Computed values

| Compound | Method | Remark | Segregation energy from its most stable site in bulk Ag (negative if bound) [eV] |
|---|---|---|---|
| C diffusion along the Σ17 (410)[001] symmetric tilt grain boundary in fcc Ag | DFT-r2SCAN | this method missed its lab check | -0.63 |